rev-vdW-DF2 run on PCl3 adsorbate on a distorted, bare cubic TaN(100) slab, coverage 0.65 per nm², reacted: split into P (on N and Ta) and 3 × Cl (on Ta), 3 P-Cl bonds opened (remark: the thin slab distorts; the surface is metastable, as it has a lower form) finished: min. d(Cl–Ta), adsorbate Cl to surface Ta = 2.35 Å